Compound	Symmetry	System	Theory	Remark	Binding energy (positive if they attract) [eV]
copper	Fm-3m, No. 225	substitutional Ta-Cl pair (both on Cu sites), 108-site cell, d_pair = 4.58 Å, site-to-site distance 4.37 Å, 2 host neighbors in common	RPBE on rescaled r2SCAN geometries	the same calculation in r2SCAN missed its lab check on indium's pairs in Cu and Ag; the interaction reaches far, so further shells and periodic images may matter	0.088